| Compound | Case | Method | Remark | Initial-state O 1s core-level shift (CLS) from the mean O binding energy in the defect-free film [eV] | O 1s BE shift (initial state only, same atom, defective minus pristine) [eV] |
|---|---|---|---|---|---|
| indium gallium oxide (amorphous, 2 In per 1 Ga) | O atom (bonded to 3 In and 1 Ga; 3.55 Å from the defect) at interstitial H (charge -1; as a hydroxyl; nearest metals In at 2.1 Å, In at 2.4 Å, In at 2.4 Å, In at 2.7 Å and In at 2.8 Å) | r2SCAN meta-GGA | not checked against measurements; a learned potential made the glass; the structure isn't a minimum in HSE06; it may ionize in a larger cell; metals trap two of the electrons, and in HSE06 such forms are almost never as stable as charge +1; without the cell's charged background, about 0.2 eV higher per unit of positive charge; with the core hole its sign may differ | 0.00 | -0.02 |
| amorphous phase of In-Ga-Zn-O with 3:2:1 cation stoichiometry | O atom (neighbours Ga at 1.82 Å (which has 4 O), Ga at 1.88 Å (5 O), In at 2.10 Å (6 O); 3.42 Å from the defect) at an O vacancy holding two H (charge 0; as two H on metals; the missing O was bonded to 3 In and 1 Ga; nearest metals In at 2.1 Å, Ga at 2.2 Å, In at 2.4 Å, In at 2.4 Å and Ga at 3.7 Å) | r2SCAN meta-GGA | not checked against measurements; a learned potential made the glass; with the core hole its sign may differ | -1.11 | -0.52 |
| gallium zinc oxide (amorphous, 5 Ga per 1 Zn) | O atom (bonded to 3 Ga; 2.66 Å from the defect) (the lower in shift of 2 such) at an O vacancy holding two H (charge 0; as two H on metals; the missing O was bonded to 3 Ga; nearest metals Ga at 1.7 Å, Ga at 1.9 Å, Ga at 2.3 Å, Ga at 3.3 Å and Ga at 3.4 Å) | r2SCAN meta-GGA | not checked against measurements; a learned potential made the glass; with the core hole its sign may differ | -0.11 | -0.10 |
| indium zinc oxide (amorphous, 2 In per 1 Zn) | O atom (bonded to 4 In; 3.56 Å from the defect) at an O vacancy (charge +2; the missing O was bonded to 3 In; nearest metals In at 2.0 Å, In at 2.0 Å, In at 2.2 Å, In at 3.4 Å and In at 3.4 Å) | r2SCAN meta-GGA | not checked against measurements; a learned potential made the glass; without the cell's charged background, about 0.2 eV higher per unit of positive charge; with the core hole its sign may differ | 0.23 | 0.27 |
| amorphous phase of In-Ga-Zn-O with 2:3:1 cation stoichiometry | O atom (bonded to 3 In; 2.81 Å from the defect) at an O vacancy (charge +2; the missing O was bonded to 4 In; nearest metals In at 2.2 Å, In at 2.4 Å, In at 2.6 Å, Ga at 2.7 Å and In at 2.8 Å) | r2SCAN meta-GGA | not checked against measurements; a learned potential made the glass; without the cell's charged background, about 0.2 eV higher per unit of positive charge; with the core hole its sign may differ | -0.13 | 0.49 |
| indium gallium oxide (amorphous, 1 In per 5 Ga) | O atom (bonded to 1 In and 2 Ga; 3.30 Å from the defect) at interstitial H (charge -1; as H on metal; nearest metals In at 1.7 Å, Ga at 2.3 Å, Ga at 2.7 Å, Ga at 2.9 Å and Ga at 3.0 Å) | r2SCAN meta-GGA | not checked against measurements; a learned potential made the glass; usually not the lowest form at this charge; includes a lasting rearrangement of the glass; without the cell's charged background, about 0.2 eV higher per unit of positive charge; with the core hole its sign may differ | 0.40 | 0.03 |
| amorphous InGaZnO4 generated with a cooling rate of 3 K/ps | O atom (bonded to 2 In, 1 Ga and 1 Zn; to 1 In, 1 Ga and 1 Zn without the defect; 3.33 Å from the defect) at interstitial H (charge -1; as a hydroxyl; nearest metals Ga at 2.4 Å, Zn at 2.4 Å, In at 2.5 Å, In at 2.8 Å and Ga at 3.3 Å) | r2SCAN meta-GGA | not checked against measurements; a learned potential made the glass; it may ionize in a larger cell; metals trap two of the electrons, and in HSE06 such forms are almost never as stable as charge +1; includes a lasting rearrangement of the glass; without the cell's charged background, about 0.2 eV higher per unit of positive charge; with the core hole its sign may differ | -0.03 | 0.15 |
| indium gallium oxide (amorphous, 1 In per 2 Ga) | O atom (bonded to 1 In and 2 Ga; 3.34 Å from the defect) at an O vacancy holding one H (charge +1; as H on metal; the missing O was bonded to 1 In and 2 Ga; nearest metals Ga at 1.9 Å, In at 2.3 Å, Ga at 2.5 Å, Ga at 2.8 Å and Ga at 3.5 Å) | r2SCAN meta-GGA | not checked against measurements; a learned potential made the glass; without the cell's charged background, about 0.2 eV higher per unit of positive charge; with the core hole its sign may differ | 0.08 | 0.32 |